Computed values

compound	space group	system	functional	remark	result
Mg2 N4 Ti1 Zr1	P2/m, No. 10	neutral V_Zr, 48-atom cell	r2SCAN0	doubtful	theoretical largest spacing between adjacent energy levels near the Fermi level 1.023 eV
Al6 Ga1 N1 P6	Cm, No. 8	-	HSEsol	-	theoretical largest spacing between adjacent energy levels near the Fermi level 1.540 eV; theoretical occupied-unoccupied gap 1.540 eV
SrSb2Se4	Fdd2	neutral Sb-on-Sr antisite, 28-atom cell	HSE06	-	theoretical largest spacing between adjacent energy levels near the Fermi level 1.114 eV; theoretical occupied-unoccupied gap 0.000 eV
NaFeO2	Pc	-	r2SCAN	-	theoretical largest spacing between adjacent energy levels near the Fermi level 2.652 eV; theoretical occupied-unoccupied gap 2.652 eV
As1 Sb3 Sn2 Zn2	C2, No. 5	Pb_Sn, 1 in 8	HSE06	doubtful: the k-points may have missed a band edge, or a crossing of bands	theoretical largest spacing between adjacent energy levels near the Fermi level 0.313 eV; theoretical occupied-unoccupied gap 0.313 eV
B1 Cu1 Se2	Pna2_1, No. 33	-	MS1	-	theoretical largest spacing between adjacent energy levels near the Fermi level 1.950 eV; theoretical occupied-unoccupied gap 1.950 eV
K1 Li2 Na1 S2	P4mm, No. 99	neutral V_S (site 2 of 2), 24-atom cell	HSE06	-	theoretical largest spacing between adjacent energy levels near the Fermi level 2.291 eV; theoretical occupied-unoccupied gap 0.982 eV
Al1 Ga1 In2 O6	P1, No. 1	neutral O_i, 30-atom cell	PBE0@PBE	-	theoretical largest spacing between adjacent energy levels near the Fermi level 4.002 eV; theoretical occupied-unoccupied gap 4.002 eV